Q: What does transition-state theory on HSE06-D3(BJ)//r2SCAN+rVV10 give for the reaction Ru(C5H5)(CO)2* + H2 → RuH(C5H5)(CO)2* + H* (with that H on an atom that held the fragment, and then RuC7H6O2 leaves to the gas) on product state of O-H* + RuCpEt(CO)2 → O-Ru(C5H5)(CO)2* + C2H6 on amorphous Ta2O5 with 4.7 OH per nm² (10 Pa gas pressure, 1.27 nm² cell) (remark: not checked against measurements; an upper limit; one patch of a glass that a learned potential made; the slab has a lower form)?
A: The log10(net TOF / s⁻¹) at 150 °C, without competing reactions is -11.6, the log10(net TOF / s⁻¹) at 250 °C, without competing reactions is -8.7, the log10(net TOF / s⁻¹) at 350 °C, without competing reactions is -6.7 and the log10(net TOF / s⁻¹) at 450 °C, without competing reactions is -5.3.

Task: estimate the transition-state theory on r2SCAN+rVV10 result for the reaction [C4H9S]* + MoO2Cl2 → Cl* + [C4H9S]MoO2Cl at a full inhibitor layer of butanethiol (bound by BuSH → C4H9S* + ½ H2; 6.1 per nm²), less one molecule per cell, on clean W(110) surface (10 Pa gas pressure, 1.48 nm² cell) (remark: not checked against measurements; from a constrained structure, not a true saddle; the adsorbed precursor is ionized, so this holds only at about one per cell; the reference layer relaxed to a lower form; the top may be a constrained point on the way into the layer; with estimated vibrations).
Answer: log10(net TOF / s⁻¹) at 250 °C, without competing reactions -3.4, log10(net TOF / s⁻¹) at 400 °C, without competing reactions -1.4 and log10(net TOF / s⁻¹) at 550 °C, without competing reactions -0.2

Q: What does transition-state theory on rev-vdW-DF2//r2SCAN+rVV10 give for the reaction HfCl4 → HfCl3* + Cl* at a full inhibitor layer of trimethoxy(propyl)silane (bound by Si(nPr)(OMe)3 → SiC6H15O3* + ½ H2; 1.9 per nm²) on clean Ru(0001) surface (10 Pa gas pressure, 1.57 nm² cell) (remark: not checked against measurements; from a constrained structure, not a true saddle; the inhibitors move aside, over an unknown barrier; the top may be a constrained point on the way into the layer; with estimated vibrations)?
A: The log10(net TOF / s⁻¹) at 250 °C, without competing reactions is -1.3 and the log10(net TOF / s⁻¹) at 350 °C, without competing reactions is -1.2.

Task: estimate the transition-state theory on rev-vdW-DF2//r2SCAN+rVV10 result for the reaction Ru(chd)(CO)3 → Ru(chd)(CO)2* + CO* (Ru(chd)(CO)3 = tricarbonyl(1,3-cyclohexadiene)ruthenium) at a full inhibitor layer of butanethiol (bound by BuSH → C4H9S* + ½ H2; 6.1 per nm²), less one molecule per cell, on clean Cu(111) surface (10 Pa gas pressure, 1.48 nm² cell) (remark: not checked against measurements; the product can fall back, so it assumes a further step that takes 1 s; with estimated vibrations).
Answer: log10(net TOF / s⁻¹) at 150 °C, without competing reactions -42.0, log10(net TOF / s⁻¹) at 250 °C, without competing reactions -36.7 and log10(net TOF / s⁻¹) at 350 °C, without competing reactions -33.1

Q: What does transition-state theory on optB88-vdW//r2SCAN+rVV10 give for the reaction O-[C4H12NSi]* + HfCl4 → O-HfCl3* + [C4H12NSi]Cl at a full inhibitor layer of bis(dimethylamino)dimethylsilane (bound by SiMe2(NMe2)2 + H* → SiC4H12N* + C2H7N; 2.0 per nm²), less one molecule per cell, on amorphous MoO3 with 4.1 OH per nm² (a model of molybdenum's native oxide) (1.46 nm² cell, gas at 10 Pa) (remark: not checked against measurements; a surface atom is drawn up, over an unknown barrier; from a constrained structure, not a true saddle; one patch of a glass that a learned potential made; the reference layer relaxed to a lower form; with estimated vibrations)?
A: The log10(net TOF / s⁻¹) at 150 °C, without competing reactions is -7.9, the log10(net TOF / s⁻¹) at 250 °C, without competing reactions is -5.2 and the log10(net TOF / s⁻¹) at 350 °C, without competing reactions is -4.5.

Q: What does transition-state theory on r2SCAN+rVV10 give for the reaction [C4H7O2]* + HfCl4 → Cl* + [C4H7O2]HfCl3* at a full inhibitor layer of butanoic acid (bound by nPrCOOH + OH* → C4H7O2* + H2O; 5.0 per nm²) on amorphous HfO2 with 6.7 OH per nm² (1.19 nm² cell, gas at 10 Pa) (remark: not checked against measurements; a higher saddle may lie on the way; an unconfirmed saddle; in the adsorbed product the ligand only bridges to the surface; one patch of a glass that a learned potential made; the product can fall back, so it assumes a further step that takes 1 s; with estimated vibrations)?
A: The log10(net TOF / s⁻¹) at 150 °C, without competing reactions is -12.1, the log10(net TOF / s⁻¹) at 250 °C, without competing reactions is -12.4 and the log10(net TOF / s⁻¹) at 350 °C, without competing reactions is -12.5.

Q: What does transition-state theory on r2SCAN+rVV10 give for the reaction O-H* + Ru(acac)2(CO)2 → O-Ru(acac)(CO)2* + Hacac (Ru(acac)2(CO)2 = bis(acetylacetonato)dicarbonylruthenium) at a full inhibitor layer of (dimethylamino)trimethylsilane (bound by SiMe3(NMe2) + H* → SiC3H9* + C2H7N; 0.7 per nm²) on model SiOCH: methylated a-SiO2, 2.8 Si-CH3 nm⁻², 1.4 OH nm⁻² (10 Pa gas pressure, 1.45 nm² cell) (remark: not checked against measurements; from a constrained structure, not a true saddle; one patch of a glass that a learned potential made; the slab may have a lower form; the top may be a constrained point on the way into the layer; with estimated vibrations)?
A: The log10(net TOF / s⁻¹) at 150 °C, without competing reactions is -15.6, the log10(net TOF / s⁻¹) at 250 °C, without competing reactions is -12.1 and the log10(net TOF / s⁻¹) at 350 °C, without competing reactions is -10.1.

Q: What does transition-state theory on optB88-vdW//r2SCAN+rVV10 give for the reaction O-H* + Hf(MeCp)2Me(OMe) → O-Hf(MeCp)2(OMe)* + CH4 (Hf(MeCp)2Me(OMe) = methoxo(methyl)bis(methylcyclopentadienyl)hafnium) on amorphous Si2N2O surface terminated with 1.7 NH2, 3.4 OH and 3.4 NH groups per nm² (10 Pa gas pressure, 1.18 nm² cell) (remark: r2SCAN+rVV10 missed its lab check on sticking probabilities; its edge-sharing tetrahedra may be unusually reactive; one patch of a glass that a learned potential made; the slab has a lower form; with estimated vibrations)?
A: The log10(net TOF / s⁻¹) at 150 °C, without competing reactions is -0.4, the log10(net TOF / s⁻¹) at 250 °C, without competing reactions is -0.7, the log10(net TOF / s⁻¹) at 350 °C, without competing reactions is -1.3 and the log10(net TOF / s⁻¹) at 450 °C, without competing reactions is -1.7.

Task: estimate the transition-state theory on optB88-vdW//r2SCAN+rVV10 result for the reaction [C6H6N]* + Mo(CO)6 → [C6H6N]Mo(CO)5* + CO at a full inhibitor layer of aniline (bound by aniline → C6H6N* + ½ H2; 4.5 per nm²) on pristine TiN(100) (10 Pa gas pressure, 1.78 nm² cell) (remark: not checked against measurements; from a constrained structure, not a true saddle; the final products' energy is unknown; with estimated vibrations).
Answer: log10(net TOF / s⁻¹) at 150 °C, without competing reactions -60.1, log10(net TOF / s⁻¹) at 250 °C, without competing reactions -49.0 and log10(net TOF / s⁻¹) at 350 °C, without competing reactions -41.4

Task: estimate the transition-state theory on r2SCAN+rVV10 result for the reaction Si(OH)(OtBu)3 → Si(OH)(OtBu)2* + OtBu* (Si(OH)(OtBu)3 = tris(tert-butoxy)(hydroxy)silane) at a full inhibitor layer of butanethiol (bound by BuSH → C4H9S* + ½ H2; 5.9 per nm²), less one molecule per cell, on clean Mo(110) surface (10 Pa gas pressure, 1.54 nm² cell) (remark: not checked against measurements; a structure isn't fully relaxed; a surface atom is drawn up, over an unknown barrier; from a constrained structure, not a true saddle; the final products' energy is unknown; the inhibitors move aside, over an unknown barrier; with estimated vibrations).
Answer: log10(net TOF / s⁻¹) at 150 °C, without competing reactions -99.2, log10(net TOF / s⁻¹) at 250 °C, without competing reactions -81.0 and log10(net TOF / s⁻¹) at 350 °C, without competing reactions -68.6

Task: estimate the transition-state theory on rev-vdW-DF2//r2SCAN+rVV10 result for the reaction O-H* + ZnEt2 → O-ZnEt* + C2H6 (ZnEt2 = diethylzinc) at a full inhibitor layer of (dimethylamino)trimethylsilane (bound by SiMe3(NMe2) + H* → SiC3H9* + C2H7N; 2.7 per nm²) on a-Al2O3 (7.2 OH/nm²) (10 Pa gas pressure, 1.11 nm² cell) (remark: not checked against measurements; one patch of a glass that a learned potential made; the slab has a lower form; with estimated vibrations).
Answer: log10(net TOF / s⁻¹) at 150 °C, without competing reactions -2.5, log10(net TOF / s⁻¹) at 250 °C, without competing reactions -2.2 and log10(net TOF / s⁻¹) at 350 °C, without competing reactions -2.0

Task: estimate the transition-state theory on r2SCAN+rVV10 result for the reaction MoO2Cl2 → MoO2Cl* + Cl* at a full inhibitor layer of acetic acid (bound by AcOH → C2H3O2* + ½ H2; 7.2 per nm²), less one molecule per cell, on clean Pt(111) surface (10 Pa gas pressure, 1.67 nm² cell) (remark: not checked against measurements; an inhibitor lifts off the surface, over an unknown barrier; from a constrained structure, not a true saddle; includes a rearrangement of the surface; the inhibitors move aside, over an unknown barrier; the product can fall back, so it assumes a further step that takes 1 s; the top may be a constrained point on the way into the layer; with estimated vibrations).
Answer: log10(net TOF / s⁻¹) at 250 °C, without competing reactions -5.8, log10(net TOF / s⁻¹) at 400 °C, without competing reactions -7.4 and log10(net TOF / s⁻¹) at 550 °C, without competing reactions -8.4

Q: What does transition-state theory on r2SCAN+rVV10 give for the reaction MoO2Br* + H2 → MoHO2* + HBr on a-WO3:OH (4.1 nm⁻², W native-oxide model) after MoO2Br2 chemisorption, O-H* + MoO2Br2 → O-MoO2Br* + HBr (10 Pa gas pressure, 1.46 nm² cell) (remark: not checked against measurements; one patch of a glass that a learned potential made)?
A: The log10(net TOF / s⁻¹) at 150 °C, without competing reactions is -9.9, the log10(net TOF / s⁻¹) at 250 °C, without competing reactions is -7.2, the log10(net TOF / s⁻¹) at 350 °C, without competing reactions is -5.4 and the log10(net TOF / s⁻¹) at 450 °C, without competing reactions is -4.3.

Task: estimate the transition-state theory on r2SCAN+rVV10 result for the reaction Cl* + PH2(tBu) → PH(tBu)* + HCl (PH2(tBu) = (tert-butyl)phosphine) on 2×1 reconstruction of the Si0.5Ge0.5 (100) surface terminated with one chlorine per dimerized atom (10 Pa gas pressure, 1.22 nm² cell) (remark: this method missed its lab check on sticking probabilities; a lower, reacted state exists; one random arrangement of the alloy).
Answer: log10(net TOF / s⁻¹) at 150 °C, without competing reactions -5.9, log10(net TOF / s⁻¹) at 250 °C, without competing reactions -4.8, log10(net TOF / s⁻¹) at 350 °C, without competing reactions -4.0 and log10(net TOF / s⁻¹) at 450 °C, without competing reactions -3.4

Q: What does transition-state theory on ωB97M-V//r2SCAN+rVV10 give for the reaction N-H* + HfCl4 → N-HfCl3* + HCl at a full inhibitor layer of octylphosphonic acid (bound by OctPO3H2 + NH2* → PC8H18O3* + NH3; 4.3 per nm²) on NH2/NH-terminated amorphous Si3N4 (4.3 NH2/nm², 4.3 NH/nm²) (10 Pa gas pressure, 1.16 nm² cell) (remark: not checked against measurements; from a constrained structure, not a true saddle; its edge-sharing tetrahedra may be unusually reactive; one patch of a glass that a learned potential made; the final products' energy is unknown; the slab has a lower form; with estimated vibrations)?
A: The log10(net TOF / s⁻¹) at 150 °C, without competing reactions is -38.1, the log10(net TOF / s⁻¹) at 250 °C, without competing reactions is -31.2 and the log10(net TOF / s⁻¹) at 350 °C, without competing reactions is -26.4.

Task: estimate the transition-state theory on rev-vdW-DF2//r2SCAN+rVV10 result for the reaction Si-H* + MoO2(acac)2 → Si-(MoO2(acac)2·H)* (MoO2(acac)2 = bis(acetylacetonato)dioxomolybdenum) on Si(100) (2×1) reconstructed surface with every dimer atom capped by one H (10 Pa gas pressure, 2.36 nm² cell) (remark: this method missed its lab check on sticking probabilities; a spin crossing wasn't calculated; the path was followed in a higher electronic state).
Answer: log10(net TOF / s⁻¹) at 150 °C, without competing reactions -4.5, log10(net TOF / s⁻¹) at 250 °C, without competing reactions -4.5, log10(net TOF / s⁻¹) at 350 °C, without competing reactions -5.8 and log10(net TOF / s⁻¹) at 450 °C, without competing reactions -6.9

Task: estimate the transition-state theory on r2SCAN+rVV10 result for the reaction Ru(EtCp)2 → Ru(EtCp)* + EtCp* (Ru(EtCp)2 = bis(ethylcyclopentadienyl)ruthenium) on pristine TiC(100) (10 Pa gas pressure, 1.21 nm² cell) (remark: this method missed its lab check on sticking probabilities; a structure isn't fully relaxed; crowded by its periodic images; with estimated vibrations).
Answer: log10(net TOF / s⁻¹) at 150 °C, without competing reactions -16.0, log10(net TOF / s⁻¹) at 250 °C, without competing reactions -13.2, log10(net TOF / s⁻¹) at 350 °C, without competing reactions -11.2 and log10(net TOF / s⁻¹) at 450 °C, without competing reactions -10.2

Task: estimate the transition-state theory on rev-vdW-DF2//r2SCAN+rVV10 result for the reaction [C4H7O]* + MoO2Cl2 → Cl* + [C4H7O]MoO2Cl* at a full inhibitor layer of butanal (bound by butanal → C4H7O* + ½ H2; 6.1 per nm²), less one molecule per cell, on clean Co(0001) surface (10 Pa gas pressure, 1.47 nm² cell) (remark: not checked against measurements; from a constrained structure, not a true saddle; the product can fall back, so it assumes a further step that takes 1 s; the reference layer relaxed to a lower form; the top may be a constrained point on the way into the layer; with estimated vibrations).
Answer: log10(net TOF / s⁻¹) at 250 °C, without competing reactions -3.1, log10(net TOF / s⁻¹) at 400 °C, without competing reactions -5.4 and log10(net TOF / s⁻¹) at 550 °C, without competing reactions -6.8

Q: What does transition-state theory on optB88-vdW//r2SCAN+rVV10 give for the reaction MoCl5 → MoCl4* + Cl* at a full inhibitor layer of bis(dimethylamino)dimethylsilane (bound by SiMe2(NMe2)2 → SiC4H12N* + C2H6N*; 1.3 per nm²) on bare TiSi2 (C54) (001) (10 Pa gas pressure, 1.57 nm² cell) (remark: not checked against measurements; from a constrained structure, not a true saddle; other bonds change too; the inhibitors move aside, over an unknown barrier; the product can fall back, so it assumes a further step that takes 1 s; the slab has a lower form; with estimated vibrations)?
A: The log10(net TOF / s⁻¹) at 250 °C, without competing reactions is -1.0, the log10(net TOF / s⁻¹) at 400 °C, without competing reactions is -0.4 and the log10(net TOF / s⁻¹) at 550 °C, without competing reactions is 0.1.